First-principles data

(1 1 1) CoPt2Zn surface (P4/mmm, tetragonal)
functional: DFT (r2SCAN)
remark: on (111), next to Co, Pt and Zn
r2SCAN dissociative adsorption energy of O2 (adjacent fragments): -3.69 eV